Calculated properties

When the neutral H interstitial (H_i) in Ga6NAs4Sb [Cm, no. 8] (36-site supercell, all Δμ = 0 relative to the elemental phases) is calculated with PET-MAD-S 1.6 (machine-learned potential), the defect formation enthalpy ΔHf is -0.25 eV. When neutral antisite Sc on the La sublattice (Sc_La) in LaScCu4 [P6/mmm, no. 191] (24-site supercell, all Δμ = 0 relative to the elemental phases) is calculated with r²SCAN+SOC (remark: doubtful: it includes the strain energy of another functional's geometry), the defect formation enthalpy ΔHf is 0.66 eV. When a neutral B vacancy (9-fold site) in Mn5B3 [Fmmm] (32-atom cell, Mn-rich) is calculated with r2SCAN meta-GGA, the defect formation enthalpy ΔHf is 1.49 eV. When neutral antisite Sn on the Hf sublattice (Sn_Hf) (13-fold site) in Hf6RhSn2 [P-62m, no. 189] (27-site supercell, all Δμ = 0 relative to the elemental phases) is calculated with AM05 (remark: doubtful: it includes the strain energy of another functional's geometry), the defect formation enthalpy ΔHf is 0.97 eV. When the neutral Li interstitial (Li_i) in BaVAsO6 [P312, no. 149] (27-site supercell, all Δμ = 0 relative to the elemental phases) is calculated with r2SCAN meta-GGA, the defect formation enthalpy ΔHf is -2.47 eV. We ran HSE06 hybrid DFT on a neutral Ga vacancy in Ca2InGaN2 [P4mm] (24-atom cell, from the pure elements) (remark: doubtful: it includes the strain energy of another functional's geometry) and found that its defect formation enthalpy ΔHf is 3.06 eV. When a neutral Ag-site vacancy (V_Ag) in AuAg2 [I4/mmm, no. 139] (27-atom supercell, Au-rich conditions) is calculated with r2SCAN meta-GGA, the defect formation enthalpy ΔHf is 0.62 eV. When neutral antisite Mo on the P sublattice (Mo_P) in MoP [P63/mmc, no. 194] (+1% biaxial (0001) strain, 36-atom supercell, P-rich conditions) is calculated with PET-OMAD-S (machine-learned potential), the defect formation enthalpy ΔHf is 5.89 eV.